| Compound | Symmetry | Theory | Result | measured |
|---|---|---|---|---|
| FrLiS | P4/nmm | r²SCAN+rVV10 | electron density of states mass 0.45 m_e; effective density of conduction states at 300 K 7.5e+18 per cm³; distance to the next conduction band 0.01 eV; hole mass 1.7 m_e; hole density of states mass 8.6 m_e; effective density of valence states at 300 K 6.3e+20 per cm³ | - |
| Ba₂GeO₆Sc | Fm3̄m | r²SCAN | net magnetic moment 0.1 μB/atom | - |
| Ba₂CaS₄Sr | P2/m | r²SCAN+rVV10 | electron density of states mass 0.64 m_e; effective density of conduction states at 300 K 1.3e+19 per cm³; distance to the next conduction band 0.06 eV; hole mass 0.99 m_e; hole density of states mass 1.3 m_e; effective density of valence states at 300 K 3.7e+19 per cm³ | - |
| I₆MgMn₂ | C2/m | r²SCAN+U+rVV10 | mean Bader charge (Mg) 1.68 e; mean Bader charge (Mn) 1.22 e; mean Bader charge (I) -0.68 e | - |
| Br₅CsSn₂ | I4/mcm | r²SCAN+rVV10 | electrons per atom (filled shells, Cs 5p) 6.0; band centre from the valence band top (filled shells, Cs 5p) -6.84 eV; electrons per atom (filled shells, Sn 5s) 1.9; band centre from the valence band top (filled shells, Sn 5s) -4.71 eV; electrons per atom (filled shells, Sn 5p) 1.5; electrons per atom (filled shells, Br 4p) 5.4 | - |
| AlC₃V₄ MAX phase | - | r²SCAN | absorption of a small sphere in water (400 to 700 nm) 12 μm²/μm³; absorption of a small sphere in water (700 to 1350 nm) 2.9 μm²/μm³ | - |
| Ga₅Pd₂Sr | Immm | r²SCAN | width of hyperbolic range 0.00 eV; mean interband ε2 from 800 to 2500 nm 43 | - |
| perovskite bismuth indate | Pna2₁ | r²SCAN | elastic constant (C44) 54.4 GPa; elastic constant (C55) 62.8 GPa; elastic constant (C66) 54.1 GPa | - |
| iron orthotantalate | P2/c | r²SCAN+U | largest spin moment within a sphere 4.02 μB | FeTaO4 (P42/mnm): ordered moment 2.96 μB (for Fe, 77 K) |
| RuSr₂Zn₆ | P3̄m1 | r²SCAN | volume 20 Å³/atom | - |
| Ag2ZnSiTe4 | I-4 | r²SCAN with spin–orbit coupling | valence split off energy 0.67 eV; valence spin splitting 20 meV; valence spin splitting coefficient α 0.45 eV Å; conduction spin splitting 0.00 meV | - |
| Br₂Cl₃Tl₅ | C2/m | r²SCAN+rVV10 shifted to the HSE06 gap | refractive index at 589 nm (along b) 2.24; refractive index at 589 nm (at 8° from a) 2.28; refractive index at 589 nm (nearly perpendicular to the ab plane) 2.29 | - |
| FrZnAmTe3 | Cmcm | r²SCAN+rVV10 | states at the Fermi level 0.41 per eV per atom | - |
| C₃H₆MnN₄O₄ | Pca2₁ | r²SCAN+rVV10 | electrons per atom (filled shells, Mn 3d) 5.2; band centre from the valence band top (filled shells, Mn 3d) -1.61 eV; electrons per atom (filled shells, C 2p) 2.2; band centre from the valence band top (filled shells, C 2p) -6.60 eV; electrons per atom (filled shells, O 2p) 4.9; band centre from the valence band top (filled shells, O 2p) -5.30 eV | - |
| In₆O₁₂W | R3̄ | r²SCAN | electrons per atom (filled shells, In 5s) 0.5; band centre from the valence band top (filled shells, In 5s) -4.58 eV; electrons per atom (filled shells, In 5p) 0.7; band centre from the valence band top (filled shells, In 5p) -2.88 eV; electrons per atom (filled shells, W 5d) 3.0; band centre from the valence band top (filled shells, W 5d) -3.98 eV | - |
| In₃La₃Ru₂ | C2/m | r²SCAN | plasma frequency 2.87 eV; rms Fermi velocity 4.11 ×10⁵ m/s; resistivity times mean free path 25.9 ×10⁻¹⁶ Ω m²; lowest plasma frequency 2.25 eV; highest plasma frequency 3.15 eV; resistivity times mean free path along best axis 21.6 ×10⁻¹⁶ Ω m² | - |